Q: What does r2SCAN give for a neutral Sb-on-Co antisite (7-fold site) in Nb4Co5Sb5 (I-4) (28-atom cell)?
A: The average outward displacement of the defect's nearest neighbors is -0.041 Å and the greatest distance moved by any host atom is 0.262 Å.

Q: What does HSE06 give for CsCl-type RhAl?
A: The average DOS within approximately ±0.4 eV of the Fermi level is 0.201 states/eV per atom.

Q: What does MS0 give for HfFeIrGa(110) surface (No. 216) (8.7-Å-thick slab) (remark: doubtful: it includes the strain energy of another functional's geometry)?
A: The specific surface energy is 2.34 J/m².

Q: What does PBEsol give for W2Co3CuNi2 (No. 5)?
A: The ΔHf is 0.01 eV/atom.

Q: What does HSE06+D3 give for a sheet of ScBi2SbTe6 (No. 6) (number of layers: 2) (remark: doubtful)?
A: The IP is 5.62 eV.

Q: What does r2SCAN give for a sheet of FeGeOSe (Pca21) (2 layers) (remark: not the ground state; doubtful: the cells may differ in a second way, such as a distortion that only some of them made, so their differences needn't come from the stated change)?
A: The highest spin moment of any atom is 3.480 μB.

Q: What does r2SCAN+D3(BJ)-ATM give for YZn2Ga (No. 194)?
A: The calculated energy band gap is 0.00 eV.

Q: What does r2SCAN+SOC give for a neutral H interstitial in CsCuF3 (I4/mcm) (30-atom cell, from the pure elements) (remark: doubtful: it includes the strain energy of another functional's geometry)?
A: The formation energy E_f is 0.02 eV.

Q: What does HISS give for the (100) surface of PdNiAu6 (I4/mmm) (8.1 Å film)?
A: The work function Φ is 5.20 eV.

Q: What does HSEsol give for LaNi6Cu6 (C2/m)?
A: The average DOS within approximately ±0.4 eV of the Fermi level is 0.382 states/eV per atom.

Q: What does SevenNet-l3i5 (machine-learned potential) give for Na4InBr5 (No. 87)?
A: The elastic constant C44 is 6.33 GPa, the Poisson's ratio (Hill) is 0.295, the longitudinal wave velocity of the polycrystalline aggregate is 2.889 km s⁻¹, the isotropic aggregate VS is 1.556 km s⁻¹ and the Debye temperature derived from elastic moduli is 166.5 K.

Task: estimate the r2SCAN result for the (001) surface of YScSb2 (Pmmn) (8.4 Å film).
Answer: work function Φ 3.94 eV

Task: estimate the PET-MAD-S 1.6 (machine-learned potential) result for Ti4VAl (No. 38).
Answer: bulk modulus 112 GPa

Q: What does HSE06 give for Ba4SbBr5(110) surface (No. 12) (14.2-Å-thick slab)?
A: The mean nearest-neighbour distance is 3.227 Å, the geometric slab thickness excluding atomic radii is 13.21 Å and the shortest nearest-neighbor distance is 3.044 Å.

Q: What does r2SCAN+rVV10 give for a sheet of NiC4N2H8O4 (No. 12) (number of layers: 2)?
A: The IP is 5.33 eV.

Task: estimate the LDA result for RbSrSb(100) surface (No. 129) (14.0-Å-thick slab).
Answer: electron affinity χ 2.79 eV

Q: What does PBEsol+U give for a Pd substitutional on Al in NiAl2O4 (No. 141) (substitution level 1/8)?
A: The average DOS within approximately ±0.4 eV of the Fermi level is 0.104 states/eV per atom, the near-EF spin polarization is -67.89 %, the total spin magnetic moment of the cell is 6.99 μB and the highest spin moment of any atom is 1.815 μB.

Q: What does r2SCAN give for CsRbPdS2(010) surface (No. 44) (11.0-Å-thick slab)?
A: The IP is 3.94 eV.

Task: estimate the DD-r2SCANH result for a neutral Ga-on-Al antisite (site 3 of 3) in GaAl5P6 (P-4m2) (48-atom cell).
Answer: calculated largest Eg near the Fermi energy 2.515 eV and calculated occupied-unoccupied gap 2.515 eV

Q: What does rVV10 give for NbSnS2Se2 (P-3m1)?
A: The average DOS within approximately ±0.4 eV of the Fermi level is 0.353 states/eV per atom.

Task: estimate the r2SCAN result for a Pt substitutional on Pd in CaMgPd2Si2 (No. 164) (substitution level 1/18).
Answer: substitutional energy -0.65 eV

Task: estimate the HSE06 result for neutral interstitial O in MnAu2Al (No. 194) (32-atom supercell, referenced to the pure elements) (remark: doubtful: it includes the strain energy of another functional's geometry).
Answer: formation energy E_f -2.12 eV

Q: What does PET-MAD-S 1.6 (machine-learned potential) give for the (110) surface of Ca4PdIn (C2/c) (14.5 Å film)?
A: The specific surface energy is 0.67 J/m².

Task: estimate the PET-MAD-S 1.6 (machine-learned potential) result for an In substitutional on Ag (site 1 of 3) in Ag5Cu2 (No. 166) (substitution level 1/20).
Answer: substitutional energy 0.00 eV

Q: What does r2SCAN+rVV10 give for a Ni substitutional on Pd (next to 12 Pd) in FePd7 (No. 69) (substitution level 1/28)?
A: The average DOS within approximately ±0.4 eV of the Fermi level is 0.859 states/eV per atom, the near-EF spin polarization is -37.15 %, the total spin magnetic moment of the cell is 24.11 μB and the highest spin moment of any atom is 3.601 μB.

Task: estimate the HSE06 result for the (311) surface of RhCo3 (Pm-3m) (6.5 Å film).
Answer: average DOS within approximately ±0.2 eV of the Fermi level 0.309 states/eV per atom, near-EF spin polarization -23.80 % and highest spin moment of any atom 2.355 μB

Q: What does r2SCAN give for Cd substituting for Zn in LaPt2Zn2 (I4/mmm) (1 in 10)?
A: The cell parameter a is 4.038 Å, the c-axis length is 12.05 Å, the ⟨d⟩ from the doped site to its 8 NNs is 2.807 Å and the relative change in volume per atom is 1.266 %.

Q: What does r2SCAN+SOC give for a neutral vacancy on the Ti sublattice in Ti4NbN4 (No. 87) (simulation box of 36 atoms)?
A: The average DOS within approximately ±0.4 eV of the Fermi level is 0.433 states/eV per atom.

Task: estimate the HSE06 result for BeCuGaSe3(010) surface (No. 8) (5.7-Å-thick slab).
Answer: calculated energy band gap 1.91 eV

Task: estimate the SG4 result for a neutral vacancy on the Sn sublattice (site 4 of 6) in Sn3Ge3Si (No. 8) (simulation box of 42 atoms) (remark: doubtful).
Answer: average DOS within approximately ±0.4 eV of the Fermi level 0.200 states/eV per atom

Task: estimate the WC result for Sr3P2(10-10) surface (No. 164) (8.8-Å-thick slab).
Answer: calculated energy band gap 0.00 eV

Q: What does r2SCAN+SOC give for a neutral vacancy on the Mg sublattice (next to 3 Au, 1 Mg and 12 Zn) in Mg3AuZn8 (No. 8) (36-atom supercell, referenced to the pure elements) (remark: doubtful: it includes the strain energy of another functional's geometry)?
A: The formation energy E_f is 1.15 eV.